{"formula": "Al1 H3 N1 O4 P1", "sg": "P3, No. 143", "case": "(01-11) slab", "xc": "r2SCAN+rVV10", "remark": "may be polar", "surface energy [J/m2]": 0.97}
{"formula": "ErScS3", "sg": "Pnma", "case": "(001) surface", "xc": "r2SCAN", "surface energy [J/m2]": 0.88}
{"formula": "Cu1 Hf1", "sg": "P4/nmm, No. 129", "case": "(001) slab", "xc": "PBEsol", "surface energy [J/m2]": 1.85}
{"formula": "calcium selenide", "sg": "P63/mmc, No. 194", "case": "(10-13) slab", "xc": "r2SCAN", "surface energy [J/m2]": 0.74}
{"formula": "Be2 Si1 V3", "sg": "Cmcm, No. 63", "case": "(112) slab", "xc": "r2SCAN", "surface energy [J/m2]": 2.88}
{"formula": "B1 Nb11 Si11 Ta1", "sg": "Amm2, No. 38", "case": "(120) slab", "xc": "r2SCAN", "surface energy [J/m2]": 1.78}
{"formula": "O4 Pt1 Zn2", "sg": "P4122, No. 91", "case": "(112) slab", "xc": "r2SCAN", "surface energy [J/m2]": 1.63}
{"formula": "Al3 P2 Sb1", "sg": "I-4m2, No. 119", "case": "(116) slab", "xc": "r2SCAN+rVV10", "surface energy [J/m2]": 0.90}